* NiAu3 [P4/mmm, #123], neutral C interstitial defect (C_i), Au-rich environment, 32 atoms per supercell: r²SCAN+SOC (remark: doubtful: it includes the strain energy of another functional's geometry) formation energy 1.23 eV
* Cs2MgBr4 [I4/mmm, #139], (100)-oriented surface, 13.4 Å thick film: r2SCAN surface energy 0.18 J/m²
* TaRu2Ge, (100) film, about 8 Å thick (on the ordered crystal's own axes), with Os for the outermost Ru: optB88-vdW density of states within about 0.2 eV of the Fermi level 0.666 states/eV per atom
* FeCo6Ni5 [Immm, #71]: PBEsol lattice constant a 3.451 Å, lattice constant b 7.040 Å, lattice constant c 10.34 Å, density 9.293 g/cm³, mean distance to the nearest neighbour 2.436 Å, shortest distance between two atoms 2.430 Å
* NbAu4Ag [P4/mmm, #123], (110)-oriented surface, 4.1 Å thick film: PBEsol work function 4.80 eV
* Ti7Sn4 [R-3m, #166], (10-11)-oriented surface, 14.3 Å thick film: r2SCAN density of states within about 0.2 eV of the Fermi level 0.982 states/eV per atom
* perovskite KTaO3, Se at the O position (Se_O), substituted fraction x = 1/24: GW (G₀W₀@r²SCAN) calculated widest gap near the Fermi level 2.942 eV, calculated gap between filled and empty levels 2.942 eV [experiment: undoped KTaO3 (perovskite, Pm-3m): band gap = 3.5 eV (approximate)]
* Ba3Hf2ZrO9 [P-3m1], neutral Ba vacancy (site 1 of 2), 45-atom cell: HLE16 calculated widest gap near the Fermi level 3.640 eV, calculated gap between filled and empty levels 0.000 eV
* Sr4Ti3O10 [I4/mmm], Y substituting for Sr (9-fold site), 25% Y: BLYP calculated gap between filled and empty levels 0.000 eV
* NbN [P-62m, #189], Mo at the Nb position (Mo_Nb) (3-fold site), substituted fraction x = 1/18: PBEsol substitution energy 1.52 eV
* TiV2WN2 [Imm2, #44], (100)-oriented surface, 3.9 Å thick film: HSE12 (remark: doubtful: it includes the strain energy of another functional's geometry) surface energy 1.80 J/m²
* InSe3 [P1, #1]: PET-OMat-S+D3(BJ) (machine-learned potential) volume 28.1 Å³ per atom
* YCoAl2 [Cmcm, #63], (001)-oriented surface, 7.0 Å thick film: HSE06 work function 3.93 eV
* TiCoNi4Al4 [Cm]: EAM (force field) volume 13.5 Å³ per atom
* AgCo2NiF8, slab model of the (010) surface, thickness: approx. 10 Å, indexing: ordered cell, substitution: Cl for outermost F: HISS net magnetic moment 0.66 μB per atom
* CrNbCN [P4/mmm], neutral Cr-on-Nb antisite, 32-atom cell: PBEsol+DMFT largest lasting moment of a d shell in the paramagnet 2.447 μB, largest instantaneous moment of a d shell 2.862 μB
* chalcopyrite AgGaSe2 [I-42d], Ti substituting for Ga, 1 in 8: PBEsol substitution energy -0.43 eV
* Cu2Te [Cmcm], sheet, 2 layers: rVV10 (remark: doubtful: the k-mesh, or the interpolation on it, may be too coarse) density of states within about 0.2 eV of the Fermi level 0.653 states/eV per atom
* Hg3Zn2Te5 [Cm, #8], Se at the Te position (Se_Te) (site 4 of 5), substituted fraction x = 1/15: LDA (remark: doubtful: it includes the strain energy of another functional's geometry) substitution energy -0.09 eV
* ThFe2Si2 [I4/mmm, #139], (100)-oriented surface, 8.0 Å thick film: PBEsol surface energy 2.39 J/m²
* Ti2AgAl3 [Cmmm, #65]: PBEsol+DMFT largest lasting moment of a d shell in the paramagnet 0.186 μB, largest instantaneous moment of a d shell 1.663 μB, mass enhancement of the quasiparticles 1.190
* Mg4IrRh3 [R-3m, #166], (10-10)-oriented surface, 5.0 Å thick film: HSE06 work function 3.55 eV
* CaMgY2 [P4mm, #99], neutral Y monovacancy (V_Y) (next to 4 Ca and 8 Y), 32 atoms per supercell: r²SCAN+SOC density of states within about 0.4 eV of the Fermi level 1.281 states/eV per atom
* CaIrO3-type MgGeO3, Co at the Mg position (Co_Mg), substituted fraction x = 1/6: r2SCAN net spin moment of the cell 3 μB, largest spin moment on one atom 2.591 μB
* rock-salt TiC [Fm-3m]: r2SCAN density of states within about 0.4 eV of the Fermi level 0.134 states/eV per atom, shear modulus (Hill average) 193.0 GPa, Young's modulus (Hill average) 464.8 GPa, elastic constant C11 523.4 GPa, elastic constant C12 131.2 GPa, elastic constant C44 191.0 GPa [experiment: shear modulus = 182 GPa (cubic, 293 K, polycrystal average from single-crystal data), Young's modulus = 451 GPa (fcc), C11 = 500 GPa (cubic, single crystal, 298 K), C12 = 110 GPa (single crystal), C44 = 175 GPa (cubic, single crystal, 298 K)]
* RuIr2Co [I-4m2, #119]: PET-OMat-S (machine-learned potential) bulk modulus 275 GPa
* Sr2TiOsO6 [Fm-3m], neutral Sr vacancy, 40-atom cell: r2SCAN mean outward shift of the defect site's first shell of neighbours 0.049 Å, largest shift of a host atom 0.070 Å
* V7Ru [I4/mmm, #139]: PBEsol (remark: without LO-TO splitting) highest zone-center phonon frequency 307 cm⁻¹
* U2SiGeO8 [C2, #5]: TASK net spin moment of the cell 8 μB, largest spin moment on one atom 2.034 μB
* CdSiP2 [I-42d, #122], Ta at the Cd position (Ta_Cd), substituted fraction x = 1/10: TM (remark: doubtful: it includes the strain energy of another functional's geometry) substitution energy 2.10 eV
* Pb3S2Se [P21/m, #11], (010)-oriented surface, 8.4 Å thick film: r2SCAN electron affinity 3.13 eV
* MnS2 [Pm, #6], neutral H interstitial defect (H_i), 24 atoms per supercell: rVV10 density of states within about 0.4 eV of the Fermi level 0.330 states/eV per atom, spin polarisation near the Fermi level 9.08 %, net spin moment of the cell 0.735 μB, largest spin moment on one atom 2.539 μB